Simulation summary

According to PBEsol, a (100)-oriented GeSc2Te4 surface (I-4m2) (film 5.8 angstroms in thickness) has a VBM depth below vacuum of 4.95 eV. At the HSE06 level, a (010)-oriented NaBH3 surface (P-1) (film 12.7 angstroms in thickness) shows a VBM depth below vacuum of 5.49 eV. At the PBEsol level, a (010)-oriented BaLaAgS3 surface (P21/m) (film 6.4 angstroms in thickness) shows a VBM depth below vacuum of 4.24 eV. At the PBEsol level, a (010)-oriented CaHOAt surface (C2/m) (film 10.4 angstroms in thickness) shows a VBM depth below vacuum of 5.53 eV.